Simulation summary

Tl6UO12 [R-3]; r2SCAN with spin–orbit coupling; valence spin splitting 0.00 meV; valence spin splitting coefficient α 0.00 eV Å; conduction spin splitting 0.00 meV; conduction spin splitting coefficient α 0.00 eV Å
C7H16N6O3 [P-1]; r2SCAN with spin–orbit coupling; valence spin splitting 0.00 meV; valence spin splitting coefficient α 0.00 eV Å; conduction spin splitting 0.00 meV; conduction spin splitting coefficient α 0.00 eV Å
calcite CaCO3; r2SCAN with spin–orbit coupling; valence spin splitting 0.00 meV; valence spin splitting coefficient α 0.00 eV Å; conduction spin splitting 0.00 meV; conduction spin splitting coefficient α 0.00 eV Å
Ta3TeBr7 [Cm]; r2SCAN with spin–orbit coupling; valence spin splitting 18 meV; conduction spin splitting 19 meV; conduction spin splitting coefficient α 0.21 eV Å